DFT results

According to r2SCAN+rVV10, orthorhombic La₄GeTe₃ [Cmmm] has a modulus of rigidity of 32 GPa and an E-modulus of 81 GPa.

At the DFT-r2SCAN level, orthorhombic Zr₂Ge₃Si [Pmma] shows a modulus of rigidity of 84 GPa and an E-modulus of 205 GPa.

At the r2SCAN+U level, cubic BiCu₃Co₄O₁₂ [Im3̄] shows a modulus of rigidity of 131 GPa and an E-modulus of 332 GPa.

According to DFT-r2SCAN, tetragonal AgCuCdSnS₄ [I4̄] has a modulus of rigidity of 20 GPa and an E-modulus of 54 GPa.